| crystal | system | method | remark | core-level Cu 2p3/2 binding energy (from the Fermi level, calibrated to one measured line) [eV] | core-level Cu 2p3/2 binding-energy shift (relative to the substrate's own line) [eV] |
|---|---|---|---|---|---|
| clean (100) surface of copper | surface Cu atom (bonded to H and 8 Cu; level with the adsorbate-free surface's top heavy atom; one of 3 alike) beside the adsorbed product of the step N2H4 → NHNH2* + H* (N2H4 dissociates at a bond to H), at a coverage of 0.99/nm² | PBEsol ΔSCF on r2SCAN+rVV10 geometries | the product may have lower forms | 932.71 | -0.11 |